* In₃Sb₃SeTe₈ (Cm): PBE+D3(BJ) formation enthalpy -0.21 eV per atom
* TiHf₄CN₄ (Cm), neutral carbon interstitial (Cᵢ), 30-atom cell, from the pure elements: LDA (remark: doubtful: it includes the strain energy of another functional's geometry) defect formation energy 3.19 eV
* BFN (P4/mmm): PBEsol (remark: not the ground state) bulk modulus 135 GPa
* rutile stannic oxide (P4₂/mnm), neutral interstitial lithium (Liᵢ), 24-atom cell, O-rich: MACE-MPA-0+D3(BJ) (machine-learned potential) defect formation energy -1.20 eV
* CrSBr (Pmmn), sheet, 2 layers: rev-vdW-DF2 ionization potential 5.88 eV
* Al₂SrSi₂, film with its surfaces parallel to the (112̄0) planes, about 8 Å thick (on the ordered crystal's own axes), with Ca for the outermost Sr: PBE electron affinity (EA) 3.56 eV
* Co₂Fe₂Mn (Immm): PBEsol (remark: doubtful) unit cell dimension a 2.442 Å, lattice parameter b 3.470 Å, lattice constant c 12.28 Å, theoretical density 9.082 g/cm³, average distance from each atom to its closest neighbor 2.434 Å, closest atom–atom distance 2.432 Å
* PdCoSi₂ (P2₁): r2SCAN density of states at the Fermi level 0.420 states/eV per atom
* CuCo (P2/m): MEAM (force field) Hill-averaged shear modulus G_H 70.31 GPa, Hill-averaged Young's modulus 186.4 GPa, Poisson's ratio ν_H in the Hill approximation 0.326, longitudinal wave velocity of the polycrystalline aggregate 5.578 km/s, transverse elastic wave velocity in the polycrystal 2.836 km/s, θ_D from the mean sound velocity 417.6 K
* Hf6Al2CN (C2/m), neutral Hf vacancy (next to 1 C and 1 N), 30-atom cell, from the pure elements: r2SCAN+D3(BJ) (remark: doubtful: it includes the strain energy of another functional's geometry) defect formation energy 4.43 eV
* AlBa₃As₃ (Cmce), neutral arsenic monovacancy (VAs) (next to 2 Al), 28-atom cell: HSE03 calculated maximum gap around the Fermi energy 0.831 eV, calculated ε(lowest unoccupied) − ε(highest occupied) 0.000 eV
* ordered In₀.₂Al₀.₈P (R3m): PET-OMAD-S+D3(BJ) (machine-learned potential) bulk modulus 83 GPa